HISS predicts that a sheet of CrI3 (R-3) (2 layers) has an electron affinity of 4.65 eV.

HSE06 hybrid DFT gives the (010) surface of Cd4HgS3Te2 (Cm) (8.6 Å film) an electron affinity of 3.88 eV.

HSE06 hybrid DFT predicts that Sb substituting for Pb in a sheet of CaPb2O2Cl2 (1 in 10) (remark: doubtful) has an electron affinity of 2.97 eV.

N12-SX predicts that a slab cut parallel to the (10-10) plane of PbSnS2 (slab thickness ca. 8 Å, Miller indices {211} referred to the underlying cubic lattice) has an electron affinity of 3.60 eV.

HSE06 hybrid DFT predicts that rhombohedral KBiSSe(11-20) surface (R3m, #160) (film 6.2 angstroms in thickness) has an electron affinity of 3.11 eV.

r2SCAN+D3(BJ) predicts that the (110) surface of CaPtP (Pmc21) (7.7 Å film) has an electron affinity of 3.28 eV.

SCAN+rVV10 gives rhombohedral Na2Li2SrP2(11-20) surface (R-3m, #166) (film 6.6 angstroms in thickness) an electron affinity of 2.65 eV.

r2SCAN+D3(BJ) gives a sheet of ScSbSe3 (P21/m) (2 layers) an electron affinity of 4.57 eV.

PBEsol+D3(BJ) predicts that monoclinic NaHClBr(010) surface (Cm, #8) (film 4.4 angstroms in thickness) has an electron affinity of 2.11 eV.

r2SCAN meta-GGA predicts that orthorhombic ordered In0.6Ga0.4As0.6Sb0.4(100) surface (Imm2, #44) (film 4.3 angstroms in thickness) has an electron affinity of 4.04 eV.

r2SCAN meta-GGA predicts that the (11-20) surface of CsNaCd2Sb2 (P-3m1) (4.8 Å film) has an electron affinity of 2.55 eV.

v2-sregTM gives rhombohedral MgCd2Sn2Se5(11-20) surface (R3m, #160) (film 8.1 angstroms in thickness) an electron affinity of 4.13 eV.

GGA-PBEsol gives hexagonal CmCl3(10-10) surface (P63/m, #176) (film 12.7 angstroms in thickness) an electron affinity of 4.96 eV.

r2SCAN meta-GGA predicts that tetragonal K2CdGeSe4(100) surface (I-42m, #121) (film 11.9 angstroms in thickness) has an electron affinity of 3.61 eV.

r2SCAN meta-GGA gives trigonal Cd5ZnS2Se4(10-10) surface (P31m, #157) (film 18.9 angstroms in thickness) an electron affinity of 4.34 eV.

r2SCAN+D3(BJ)-ATM predicts that rhombohedral SrIn2P2(11-20) surface (R-3m, #166) (film 6.1 angstroms in thickness) has an electron affinity of 3.63 eV.

r2SCAN+D3(BJ) predicts that an ultrathin sheet of rhombohedral TeSe2 (R-3m, #166) (layer count 2) (remark: doubtful: the reference from which the result counts may be unsound) has an electron affinity of 5.18 eV.

HSE12s predicts that an ultrathin sheet of Ga3SeS2 (remark: doubtful) has an electron affinity of 3.29 eV.

WC predicts that the (100) surface of SnGe3 (P2/m) (6.8 Å film, hydrogen-capped) (remark: doubtful: a label or description may not fit the structure that was computed) has an electron affinity of 4.16 eV.

HSE06 hybrid DFT predicts that hexagonal K2AgAuTe2(11-20) surface (P-6m2, #187) (film 9.4 angstroms in thickness) has an electron affinity of 2.46 eV.

GGA-PBEsol gives the neutral tin vacancy in a sheet of Sn2HfF8 (periodic cell with 33 atoms) an electron affinity of 3.39 eV.

HSE06 hybrid DFT gives rhombohedral Ba2AuO2I(11-20) surface (R-3m, #166) (film 10.8 angstroms in thickness) an electron affinity of 1.59 eV.

r2SCAN meta-GGA predicts that a neutral Se vacancy (site 2 of 3) in a sheet of WMoSSe3 (36-atom cell) (remark: doubtful) has an electron affinity of 4.58 eV.

r2SCAN+D3(BJ) gives an ultrathin sheet of orthorhombic ScOCl (Pmmn, #59) (layer count 3) an electron affinity of 3.89 eV.